crystal, case, theory, remark, work function of the unfunctionalized surface [eV]
bare Cu(111), "ordered monolayer of the phosphonic acid C8H19O3P (R-PO(OH)2 → RPO3H* + ½ H2, R = octyl), 4.55 molecules per nm², 1 per cell", optB88-vdW on rev-vdW-DF2 geometries, not checked against measurements; noisy by about 0.05 eV, 5.06
bare Mo(110) surface, "ordered monolayer of the alkyne C12H5F17 (R-C≡CH → RCC* + ½ H2, R = 1H,1H,2H,2H-perfluorodecyl), 2.38 molecules per square nanometre, with 1 in the computational cell", optB88-vdW on rev-vdW-DF2 geometries, not checked against measurements; noisy by about 0.05 eV, 4.85